Simulation summary

rev-vdW-DF2 predicts that the reaction Al(CH3CH(CH2)CH3)3I* → Al(CH3CH(CH2)CH3)3* + I* on Al/Cu-terminated η2-CuAl(001) (axes b < c < a) (remark: this method missed its lab check) has a transition-state energy relative to the adsorbed reactant of 0.24 eV.
r2SCAN predicts that cleavage on the (111) plane of GaAs (F-43m) (cut between atomic planes 2.46 Å apart, with Ga outermost on one side and As on the other) (remark: may depend on the slab's thickness) has a largest local moment μ_max in the unrelaxed, widely separated halves of 0.29 μ_B.
PBEsol ΔSCF on r²SCAN+rVV10 geometries predicts that a surface Hf atom (bonded to 6 O, and to Br of the adsorbate; 3.1 Å below the adsorbate-free surface's top heavy atom) beside intact adsorbed SiBr4 on amorphous HfO2 with 6.7 OH per nm² (coverage 0.84 per nm²) (remark: its lab check passed, but had no case like this; one small patch, and a learned potential made the glass; its calibration, in a metal, may not carry over; at best metastable, as a reacted form is lower; less sure for a transition metal in a compound) has a BE(Hf 4f7/2) relative to E_vac of the surface prior to adsorption (single-line experimental calibration) of 20.63 eV.
HSE06 predicts that the Na(i)-Al(Si) complex in α-quartz silicon(IV) oxide (P3_221) (charge -1, spin 1/2, about C1 symmetry, nucleus: O with 2 Si at 1.60 to 1.61 Å, 3.83 Å from the atom with the most spin) (remark: this charge is never the stable one) has an isotropic part of the ¹⁷O hyperfine tensor of -12.5 MHz, an anisotropic ¹⁷O hyperfine coupling constant b (A∥ = a + 2b) of -0.93 MHz, a ¹⁷O CQ of -5.38 MHz, an EFG asymmetry parameter η of 0.17, a Voronoi spin population of the atom of 0.028 electrons and a s contribution to the site's PAW-sphere spin magnetisation of 0.001 electrons.
TASK predicts that substitutional gallium (Ga_Hf) near the interface in an amorphous HfO2-on-InGaZn4O7 stack, both layers amorphous (layer: amorphous HfO2, distance from interface 2: 1.2 Å, bonded atoms: 6 O) (remark: one site in one model; a metastable level in HSE06; involves a charge at which the stack's own anions bond to each other; the same calculation in HSE06 missed its lab check) has an ε(+1/0) − E_VBM, a-InGaZn4O7 of 0.55 eV.
r²SCAN with HSE06 band edges gives Ca on In's site in InAlP2 (P-4m2) (in the growth that favours it most, with chemical potentials relative to the elements of -2.4 eV for Ca and -0.52 eV for In) (remark: not checked against measurements) a defect formation energy of the 0 charge state for EF at the valence band edge of 2.39 eV, a defect formation energy of the -1 charge state for EF at the valence band edge of 2.75 eV and a defect formation energy at mid-gap of 1.61 eV.
HSE06-D3(BJ)//r²SCAN+rVV10 predicts that the etch step (*Ge)GeCl3 + *Ge-Cl → *Ge + *Ge + GeCl4(g) (GeCl4 leaving, with a neighbour's Cl; once the site has reacted with 2 Cl2) on Si0.5Ge0.5(100)-(2×1) surface, each dimer atom capped by one Cl (Ge site, starting bond distances to Cl/Cl/Cl/Ge = 2.17/2.17/2.18/2.57 Å, 1.22 nm² cell) (remark: r2SCAN+rVV10 missed its lab check on desorption; includes the strain of a crowded layer; one random arrangement of the alloy) has an energy change of reaction through to fully separated products of 0.00 eV and a desorption energy (E_des) of the gas-phase product of 0.36 eV.
RPBE//rev-vdW-DF2 gives dissociation of adsorbed MoI4 into MoI3* and I* on Si-terminated Mo3Si(110) bearing 7.4 CH3 per nm² (1.35 nm² surface supercell) (remark: the layer has a lower arrangement that the search missed; the layer rearranges into a higher form than its reference, and a lower one may exist; any barrier to entering the layer is left out; only an estimate, as no saddle converged) a transition-state energy referenced to the vapour-phase reactant of 1.98 eV.
HSE06 gives missing N atom near the interface of an Al2O3 film on Al0.25Ga0.75N(0001) (Al0.25Ga0.75N side of interface 2, the N-face (000-1) of Al0.25Ga0.75N facing Al2O3, 6.1 Å in, 1 Al and 3 Ga neighbours) (remark: one site in one model; a metastable level; this method missed its lab check; includes rebonding) a Franck–Condon (vertical) charge transition level, +3 → +2, above the Al0.25Ga0.75N valence band edge of 1.83 eV, a lattice relaxation energy following the vertical +3 → +2 transition of 1.04 eV, a Franck–Condon (vertical) charge transition level, +2 → +3, above the Al0.25Ga0.75N valence band edge of -0.28 eV, a lattice relaxation energy following the vertical +2 → +3 transition of 1.07 eV and a ΔQ (+3/+2) of 4.1 amu^½ Å.
LAK on r²SCAN geometries predicts that an O atom (bonded to 2 In and 2 Ga; 3.94 Å from the defect) at an O vacancy (charge +2; the missing O was bonded to 3 Ga; nearest metals Ga at 2.1 Å, Ga at 2.3 Å, Ga at 2.7 Å, Ga at 2.7 Å and Ga at 3.8 Å) in amorphous In-Ga oxide (In:Ga = 1:5) (remark: such values missed their lab check; a learned potential made the glass) has a NQCC C_Q for ¹⁷O of 2.60 MHz.
rev-vdW-DF2 gives OH adsorbed on the Mo(110) surface with 2.3 preadsorbed EtCp ligands per nm² (1.75 nm² surface supercell) a net atoms-in-molecules (AIM) charge of the adsorbate of -0.65 e, a work function change upon adsorption, ΔΦ of -0.08 eV and an upper end of the adsorbate's harmonic vibrational spectrum of 3468 cm^-1.
r2SCAN gives ZrO2 (Pca21) (polar orthorhombic structure, axes b < c < a, in shear on (001) along [100], other stresses relaxed) (remark: not checked against measurements; the functionals may not fail in the same way) a γ_eng at τ_peak of 6.5 %.
ωB97M-V//r²SCAN+rVV10 predicts that the ligand transfer F* + SiHCl(CH3)2 → H* + SiFCl(CH3)2, which hands H to a top Al atom (originally bonded to 4 F and 2 O) on a-AlOF (surface unit cell of 1.39 nm²) (remark: not checked against measurements; one site of one small amorphous model; the starting site has a lower form) has a binding energy of the reactant on the surface before reaction (negative if bound) of -0.89 eV, a reaction energy from the separated reactants to the separated products of 0.49 eV and a ΔE from separated reactants to adsorbed products, prior to desorption of 0.57 eV.
ωB97M-V//ωB97X-D3(BJ) predicts that the gas-phase dissociative ionization e⁻ + RhCp(vtms)(CO) → Rh(vtms)(CO) + Cp⁺ + 2 e⁻ (vtms: vinyltrimethylsilane) (remark: not checked against measurements) has a thermodynamic threshold (T = 0 K) of 11.77 eV.
HSE06 gives a vacant Si site near the boundary between Si3N4 and a Si(001) substrate (5.4 Å from interface 1 into the Si, bonded to 4 Si atoms) (remark: one site in one model; this method missed its lab check) an ε(-1/-2) − E_VBM, a-Si3N4 of 2.67 eV and an E_CBM(a-Si3N4) − ε(-1/-2) of 1.78 eV.
HSE06-D3(BJ)//r²SCAN+rVV10 gives the etch reaction MnCl2(s) + 2 SMe2(g) → MnCl2(SMe2)2(g) of MnCl2 bulk phase (R-3m) (remark: only r2SCAN+rVV10 has a lab check's verdict) an overall reaction energy per removed atom of 0.58 eV.